Simulation summary

Q: What does r2SCAN meta-GGA give for a palladium substitutional on aluminum in sapphire (Al<sub>2</sub>O<sub>3</sub>) (net charge -3 e) (remark: such values missed their lab check, which had only other elements)?
A: The Al 2p XPS binding energy shift from the pristine host (initial-state approximation, one atom 2.8 Å away from the defect center) is -0.71 eV, the Al 2p core-electron binding energy shift ΔCEBE referenced to defect-free bulk (initial-state model, mean of 3 atoms at a distance of 2.9 Å from the defect centre) is -1.12 eV, the Al 2p core-electron binding energy shift ΔCEBE referenced to defect-free bulk (initial-state model, mean of 2 atoms at a distance of 3.0 Å from the defect centre) is -1.34 eV and the Al 2p XPS binding energy shift from the pristine host (initial-state approximation, one atom 3.3 Å away from the defect center) is -1.63 eV.

Task: estimate the r2SCAN meta-GGA result for a complex of a nitrogen self-interstitial and a germanium substitutional on aluminum in wurtzite AlN (net charge 0 e) (remark: such values missed their lab check, which had only other elements).
Answer: Al 2p XPS binding energy shift from the pristine host (initial-state approximation, one atom 2.4 Å away from the defect center) 0.18 eV, Al 2p core-electron binding energy shift ΔCEBE referenced to defect-free bulk (initial-state model, mean of 2 atoms at a distance of 2.7 Å from the defect centre) -0.11 eV, Al 2p binding energy shift from the defect-free crystal in the initial-state approximation, for one atom 3.2 Å from the defect centre (lower value of 2 site types at this distance) -0.21 eV, initial-state Al 2p core-level binding energy shift relative to the pristine crystal, averaged over 2 atoms at 3.2 Å from the defect center (higher value of 2 inequivalent site types at that distance) -0.05 eV and Al 2p core-electron binding energy shift ΔCEBE referenced to defect-free bulk (initial-state model, mean of 2 atoms at a distance of 3.7 Å from the defect centre) 0.15 eV